r2SCAN + one-dimensional multiphonon theory with HSE06 coupling gives the silicon–oxygen complex (Si_C–O_i) in 4H-SiC (P6_3mc, hexagonal) (at a hexagonal (h) C lattice site, total spin moment 0 μB in the +2 charge state and 1 μB in the +1 charge state, a metastable rather than ground state in the +1 charge state) (remark: one charge is never the lowest (negative U); depends on where the coupling is taken; such values missed their lab check badly, and real capture can be far faster) a direct multiphonon-emission cross section for valence-band hole capture at 300 K, q = +1 of 1.2e-16 cm². r2SCAN + one-dimensional multiphonon theory with HSE06 coupling gives the calcium–vacancy complex (Ca_Al–V_N) in wurtzite AlN (P6_3mc, hexagonal) (net magnetization 1 μB (q = +1), 0 μB (q = 0)) (remark: from an extrapolated curve; such values missed their lab check badly, and real capture can be far faster) a direct multiphonon-emission cross section for valence-band hole capture at 300 K, q = 0 of 3.5e-15 cm². HISS + one-dimensional multiphonon theory with HSE06 coupling predicts that the lithium–vacancy complex (Li_Zn–V_In) in monoclinic ZnGaInO4 (P2/m, monoclinic) (cation-ordered model, 6-fold O-coordinated In site, mean neighbour distance 2.19 Å, spin moment 1 μB at charge -1 and 2 μB at charge -2, higher-energy local minimum at charge -1) (remark: may be a broken-symmetry spin state; one charge is never the lowest (negative U); the carrier's state changes on the way, so the curve is extrapolated; the carrier changes its orbital on the way; from an extrapolated curve; such values missed their lab check badly, and real capture can be far faster) has a σn (direct multiphonon, 300 K, q = -1) of 2e-20 cm². r2SCAN + one-dimensional multiphonon theory with HSE06 coupling predicts that the magnesium–silicon complex (Mg_Si–Si_N) in β-Si3N4 (3-fold Si-coordinated N site, mean distance 1.74 Å, total magnetic moment 0 μB for q = -1 and 1 μB for q = -2, metastable configuration for q = -1) (remark: other routes probably dominate; such values missed their lab check badly, and real capture can be far faster) has a direct multiphonon-emission cross section for valence-band hole capture at 300 K, q = -2 of 6e-24 cm². DD-r2SCAN + one-dimensional multiphonon theory with HSE06 coupling gives Ge on Al's site next to a vacancy of O in alpha-Al2O3 (R-3c) (net spin 1 μB at charge -2 and 0 μB at charge -3) (remark: the same atoms are lower as another defect; a lower electronic state was found; such values missed their lab check badly, and real capture can be far faster) a σn (direct multiphonon, 300 K, q = -2) of 8.9e-20 cm². HSE06 + one-dimensional multiphonon theory gives the gallium–gallium complex (Ga_Si–Ga_Si) in Si-I (net magnetization 1 μB (q = -1), 0 μB (q = -2)) (remark: the pair isn't bound at some charges; from an extrapolated curve; other routes probably dominate; such values missed their lab check badly, and real capture can be far faster) a direct multiphonon-emission cross section for valence-band hole capture at 300 K, q = -2 of 5.5e-21 cm², a direct multiphonon-emission cross section for valence-band hole capture at 150 K, q = -2 of 1.9e-22 cm², a direct multiphonon-emission cross section for valence-band hole capture at 450 K, q = -2 of 8.5e-20 cm², a direct multiphonon hole capture coefficient at 300 K for the defect in charge state -2 of 8.5e-14 cm³/s and a thermal activation energy of σp near 300 K, hole capture by the defect in charge state -2 of 0.16 eV. r2SCAN + one-dimensional multiphonon theory with HSE06 coupling predicts that nitrogen replacing oxygen (N_O) in bixbyite In2O3 (Ia-3, cubic) (net magnetization 1 μB (q = 0), 0 μB (q = -1)) (remark: depends on where the coupling is taken; such values missed their lab check badly, and real capture can be far faster) has a σn (direct multiphonon, 300 K, q = 0) of 8.7e-21 cm². HSE06 + one-dimensional multiphonon theory predicts that tantalum replacing gallium (Ta_Ga) in beta-Ga2O3 (on Ga bonded to 6 O at 2.00 Å on average, magnetization 0 μB per cell at charge +2 and 1 μB per cell at charge +1) (remark: from an extrapolated curve; other routes probably dominate; such values missed their lab check badly, and real capture can be far faster) has a σn (direct multiphonon, 300 K, q = +2) of 9.7e-15 cm², a σn (direct multiphonon, 150 K, q = +2) of 6.1e-15 cm², a σn (direct multiphonon, 450 K, q = +2) of 1.4e-14 cm², an electron capture coefficient Cn at 300 K by direct multiphonon capture, initial charge state +2 of 2.2e-07 cm³/s and an activation energy of the electron capture cross-section near 300 K, charge state +2 of 0.03 eV.